Formula	Symmetry	Method	Result	measured
LiInSnF6	R3	r2SCAN	mass density 4.36 g/cm³; decomposition energy ΔE_d (compound minus competing phases) 76 meV/atom; cohesive energy 4.08 eV per atom	-
Ni5Pt4Al7	P-43m	PBE	mass density 9.84 g/cm³; decomposition energy ΔE_d (compound minus competing phases) 64 meV/atom; cohesive energy 5.11 eV per atom; DOS at the Fermi level 0.54 per eV per atom	-
Tl2ReCl6	Fm-3m	r2SCAN+rVV10	mass density 5.81 g/cm³; decomposition energy ΔE_d (compound minus competing phases) -108 meV/atom; cohesive energy 3.45 eV per atom	-
Co2HTeO6	P21	r2SCAN	mass density 5.81 g/cm³; decomposition energy ΔE_d (compound minus competing phases) 74 meV/atom; cohesive energy 4.23 eV per atom	-
ZnMnGeO4	Pnma	r2SCAN+U	mass density 5.19 g/cm³; decomposition energy ΔE_d (compound minus competing phases) 23 meV/atom	-
Ba3Ni2OsO9	R3m	r2SCAN+U	mass density 7.03 g/cm³; decomposition energy ΔE_d (compound minus competing phases) 32 meV/atom; DOS at the Fermi level 0.14 per eV per atom	-
Lu4Pt7Al6	Im-3m	PBE	mass density 12.34 g/cm³; decomposition energy ΔE_d (compound minus competing phases) 3 meV/atom; cohesive energy 5.59 eV per atom; DOS at the Fermi level 0.38 per eV per atom	-
Th2SbTe	R-3m	r2SCAN	mass density 9.25 g/cm³; decomposition energy ΔE_d (compound minus competing phases) 26 meV/atom; cohesive energy 5.32 eV per atom; DOS at the Fermi level 0.78 per eV per atom	-
RbNdZnTe3	Cmcm	PBE	mass density 5.01 g/cm³; decomposition energy ΔE_d (compound minus competing phases) 5 meV/atom	-
Mo3Re2C4	R3m	r2SCAN	mass density 12.14 g/cm³; cohesive energy 7.01 eV per atom; DOS at the Fermi level 0.365 per eV per atom	-
CsOH·2H2O	I4mm	r2SCAN+rVV10	mass density 3.21 g/cm³; decomposition energy ΔE_d (compound minus competing phases) 17 meV/atom; cohesive energy 3.58 eV per atom	-
pentlandite Co9S8	-	PBE	mass density 5.57 g/cm³; decomposition energy ΔE_d (compound minus competing phases) -85 meV/atom; cohesive energy 4.58 eV per atom; DOS at the Fermi level 0.312 per eV per atom	density 5.34 g/cm³ (pentlandite, X-ray cell), cohesive energy 4.23 eV per atom
BaF2	P4/nmm	r2SCAN	mass density 5.36 g/cm³; decomposition energy ΔE_d (compound minus competing phases) 57 meV/atom; cohesive energy 5.37 eV per atom	BaF2 (Fm-3m): density 4.828 g/cm³, cohesive energy 1533 kJ/mol (atomization energy of the solid, per formula unit)
V5O8	P-1	r2SCAN+U	mass density 4.78 g/cm³; decomposition energy ΔE_d (compound minus competing phases) 17 meV/atom	-
LiNbO3	Ima2	r2SCAN	mass density 2.83 g/cm³; decomposition energy ΔE_d (compound minus competing phases) 133 meV/atom; cohesive energy 5.97 eV per atom	LiNbO3 (R3c): density 4700 kg/m³ (single crystal, trigonal 3m)
Cl4O7	P1	r2SCAN+D4	mass density 2.14 g/cm³; decomposition energy ΔE_d (compound minus competing phases) 233 meV/atom	-
Sr4Fe3ZrO12	Im-3	PBE	mass density 5.36 g/cm³; decomposition energy ΔE_d (compound minus competing phases) 34 meV/atom; cohesive energy 5.52 eV per atom; DOS at the Fermi level 0.11 per eV per atom	-
NaNO2	C2/c	r2SCAN	mass density 2.21 g/cm³; decomposition energy ΔE_d (compound minus competing phases) 30 meV/atom; cohesive energy 3.82 eV per atom	NaNO2 (orthorhombic, Imm2): density 2.16 g/cm³
Y3Ni3Bi2Sb	P3m1	r2SCAN	mass density 8.26 g/cm³; decomposition energy ΔE_d (compound minus competing phases) 1 meV/atom; cohesive energy 4.55 eV per atom	-
BaGeF6	R-3m	r2SCAN+rVV10	mass density 4.96 g/cm³; decomposition energy ΔE_d (compound minus competing phases) -125 meV/atom; cohesive energy 4.87 eV per atom	density 4.56 g/cm³
Sc5ZnSb3	P6_3/mcm	PBEsol	mass density 5.85 g/cm³; DOS at the Fermi level 1.09 per eV per atom	-
SiH5F3	P1	r2SCAN+D3	mass density 1.43 g/cm³	-
SnSe	Cmc2_1	r2SCAN+rVV10	mass density 6.04 g/cm³; decomposition energy ΔE_d (compound minus competing phases) 8 meV/atom; cohesive energy 3.55 eV per atom	SnSe (Pnma): cohesive energy 619 kJ/mol (heats of formation); SnSe (orthorhombic, Pnma): density 6.179 g/cm³ (300 K)
MnTh2S5	C2/c	r2SCAN+rVV10	mass density 6.46 g/cm³; decomposition energy ΔE_d (compound minus competing phases) 1 meV/atom; cohesive energy 5.96 eV per atom	-